Calculated properties

Calculations on interstitial O near the interface of HfO2 on Ge(001) (0.5 Å into the Ge from interface 1, the upper (001) face of Ge against HfO2, bonded to 2 Ge at charge +2, bonded to 1 Ge + 1 Hf at charge -2) with r²SCAN (remark: one site in one model; a metastable level in HSE06; the defect moves or rebonds away from this site; its depth differs with its charge; the same calculation in HSE06 missed its lab check) yield a -1/-2 CTL with respect to the VBM of Ge of 0.10 eV.